DFT results

[DFT-PBEsol] titanium monoantimonide (TiSb) in P2₁3: ΔEf = -0.57 eV/atom [experiment: TiSb (P63/mmc): formation enthalpy = -140.6 kJ/mol (combustion calorimetry)]